Within optB88-vdW//r2SCAN+rVV10, MoO2Cl2 adsorbed on a full inhibitor layer of pyridine (bound by pyridine → pyridine*; 2.5 per nm²) on clean (0001) facet of Ru (1.57 nm² periodic slab model) (remark: not checked against measurements; the inhibitors move aside, over an unknown barrier) is found to have a molecular E_ads, negative for exothermic adsorption of -1.93 eV. HfCl4 adsorbed on TiN(111), with a full layer of NH in the places of the next N (0.93 nm² cell) was studied in RPBE//r2SCAN+rVV10 (remark: not checked against measurements), where its molecular E_ads, negative for exothermic adsorption equals 0.37 eV. Bis(cyclopentadienyl)dimethylhafnium adsorbed on a full inhibitor layer of (dimethylamino)trimethylsilane (bound by SiMe3(NMe2) + H* → SiC3H9* + C2H7N; 2.8 per nm²), less one molecule per cell, on amorphous SiO2 film surface with an areal OH density of 4.1/nm² (1.45 nm² periodic slab model) was studied in optB88-vdW//r2SCAN+rVV10 (remark: not checked against measurements; one patch of a glass that a learned potential made; the slab has a lower form), where its molecular E_ads, negative for exothermic adsorption equals -1.03 eV. (3-aminopropyl)triethoxysilane adsorbed on clean (110) facet of W (1.13 nm² periodic slab model) was studied in optB88-vdW//r2SCAN+rVV10 (remark: not checked against measurements), where its molecular E_ads, negative for exothermic adsorption equals -2.54 eV. Within r2SCAN+rVV10, (cyclopentadienyl)tris(dimethylamido)hafnium adsorbed on a full inhibitor layer of HCOOH (bound by HCOOH + OH* → CHO2* + H2O; 6.7 per nm²) on amorphous HfO2 film surface with an areal OH density of 6.7/nm² (1.19 nm² periodic slab model) (remark: not checked against measurements; one patch of a glass that a learned potential made) is found to have a molecular E_ads, negative for exothermic adsorption of -1.05 eV. (benzene)(1,3-cyclohexadiene)ruthenium adsorbed on clean (110) facet of Mo (1.12 nm² periodic slab model) was studied in RPBE//r2SCAN+rVV10 (remark: not checked against measurements; crowded by its periodic images; the adsorbed molecule has a nearly broken bond), where its molecular E_ads, negative for exothermic adsorption equals -1.91 eV. Within rev-vdW-DF2//r2SCAN+rVV10, dichlorobis(cyclopentadienyl)hafnium adsorbed on a full inhibitor layer of acetylacetone (enol) (bound by Hacac + NH2* → C5H7O2* + NH3; 3.4 per nm²), less one molecule per cell, on a-Si3N4 slab terminated by NH2 (4.3 nm⁻²) and NH (4.3 nm⁻²) (1.16 nm² periodic slab model) (remark: not checked against measurements; one patch of a glass that a learned potential made; the slab has a lower form) is found to have a molecular E_ads, negative for exothermic adsorption of -0.91 eV. MoCl5 adsorbed on a full inhibitor layer of isopropanol (bound by iPrOH + OH* → C3H7O* + H2O; 3.6 per nm²), less one molecule per cell, on amorphous Al2O3 film surface with an areal OH density of 7.2/nm² (1.11 nm² periodic slab model) was studied in HSE06-D3(BJ)//r2SCAN+rVV10 (remark: not checked against measurements; one patch of a glass that a learned potential made; the slab has a lower form), where its molecular E_ads, negative for exothermic adsorption equals -1.01 eV.